First-principles data

rev-vdW-DF2 gives chlorine transfer to the surface (SiCl₂* → SiCl* + Cl*) on Si-terminated Mo₃Si(110) with an initial Si adatom density of 14.8 nm⁻² (1.35 nm² surface supercell) (remark: the layer has a lower arrangement that the search missed) a Si-Cl distance in the transition state (breaking bond) of 2.38 Å, a magnitude of the transition state's imaginary frequency (rigid slab) of 69 cm-1, a net Bader charge on the adsorbate in the transition state of -0.38 e and a zero-point correction to the forward barrier of -0.02 eV. rev-vdW-DF2 gives the reaction SiHCl3* → SiHCl2* + Cl* on Si-terminated MnP-type RhSi(011) (axes b < a < c) precovered with 20.2 Rh per nm² (1.58 nm² cell) (remark: the saddle is mainly another motion than the bond's breaking) a Si-Cl distance in the transition state (breaking bond) of 2.09 Å, a magnitude of the transition state's imaginary frequency (rigid slab) of 104 cm-1, a net Bader charge on the adsorbate in the transition state of -0.07 e and a zero-point correction to the forward barrier of -0.02 eV.